Calculated properties

Si(100)-(2×1) passivated with one H per dimer atom (two per dimer), etch step Cl2(g) → Cl (on a further Si and a further Si) + Cl (on a further Si), with the surface's Si-Si parted (the first reaction of Cl2 near the Si-Si back bond of (*Si)SiCl3; once the site has reacted with 2 HCl), simulation cell with a 1.18 nm² cross-section parallel to the surface
functional: r2SCAN+rVV10
ΔZPE of activation from the adsorbed state: 0.00 eV
ZPE correction to the transition-state energy (vs. separated reactants): 0.01 eV
ZPE contribution to the adsorption energy of the unreacted adsorbed state: 0.01 eV
ΔE$_{ZPE}$ for the reaction, from isolated reactants to product: 0.04 eV

a-SiO$_2$ with a free-OH surface coverage of 1.4 groups/nm², etch step (*O)3Si(OH) + H2O(g) → (*O)2Si(OH)2 + *OH (H2O breaking the Si-O back bond), scission of the 1.66 Å bond at the Si with starting Si-O bonds of 1.62, 1.64, 1.64 and 1.66 Å, in-plane cell area 1.45 nm²
functional: r2SCAN+rVV10
remark: one patch of a glass that a learned potential made; one site of one small amorphous model; other bonds change too; the surface is metastable, as it has a lower form
ZPE correction to E$_a$ (adsorbed state → TS): -0.02 eV
zero-point energy correction to the TS energy with respect to the isolated reactants: 0.13 eV
ΔZPE_rxn (separated reactants → product): 0.12 eV

Cl-terminated Si$_{0.5}$Ge$_{0.5}$(100)-(2×1) with one Cl per dimer atom, etch step (*Ge)(*Si)(*SiCl)GeCl + HCl(g) → (*Ge)(*Si)GeCl2 + *SiHCl (HCl breaking the Ge-Si dimer bond), at the Ge that starts bonded to Cl at 2.16, Si at 2.41, Si at 2.47 and Ge at 2.44 Å, whose 2.47 Å bond breaks, 1.22 nm² cell
functional: r2SCAN+rVV10
remark: one random arrangement of the alloy
ZPE correction to E$_a$ (adsorbed state → TS): -0.09 eV
zero-point energy correction to the TS energy with respect to the isolated reactants: -0.06 eV
ZPE(adsorbed reactant state) − ZPE(separated reactants): 0.03 eV
ΔZPE_rxn (separated reactants → product): 0.07 eV